First-principles data

| crystal | symmetry | case | method | remark | result |
|---|---|---|---|---|---|
| CuBe3Al2 | R-3m, No. 166 | - | r2SCAN | - | volume 11 Å³ per atom |
| KW4P5 | P63/mmc, No. 194 | no spin | PBE | - | volume 17 Å³ per atom |
| LiTh4Sb2Te3 | P-3m1, No. 164 | (0001) slab | r2SCAN+rVV10 | - | work function 2.6 eV |
| Bi2CoAlO6 | R3, No. 146 | - | r2SCAN+U | without LO-TO splitting | top optical phonon 718 cm⁻¹ |
| ordered CoGa0.5Al0.5 | Fm-3m, No. 225 | - | r2SCAN | - | density 7.74 g/cm³; cohesive energy 4.33 eV/atom; states at Fermi level 0.213 per eV per atom |
| Ac2ZrSe5 | Pnma | - | HSE06 | - | calculated band gap 1.7 eV |
| Ba3AgTaO6 | R-3c | - | r2SCAN | - | calculated band gap 3.2 eV |
| KSi3P3 | Pmn21, No. 31 | - | r2SCAN+rVV10 | - | density 2.19 g/cm³; energy above competing phases 29 meV/atom; cohesive energy 4.07 eV/atom |